Crystal, System, Functional, Remark, Result
V_O with added N near the a-HfO2/a-InGa3Zn2O8 interface, 5.8 Å into the amorphous HfO2 from interface 1, r2SCAN, one site in one model; one charge is only metastable; includes a wider rearrangement of the stack; the same calculation in HSE06 missed its lab check, transition level above valence band of amorphous InGa3Zn2O8 (+2/+1) 2.08 eV; transition level above valence band of amorphous InGa3Zn2O8 (+2/-1) 1.73 eV
"near-interface O vacancy with 2 N substituted for 2 O beside it, for amorphous Al2O3 on amorphous InGa3Zn2O8", 0.3 Å into the amorphous InGa3Zn2O8 from interface 1, HSE06, one site in one model; a metastable level; includes a wider rearrangement of the stack; this method missed its lab check, transition level above valence band of amorphous InGa3Zn2O8 (+3/+2) 2.71 eV; transition level above valence band of amorphous InGa3Zn2O8 (+2/+1) 1.58 eV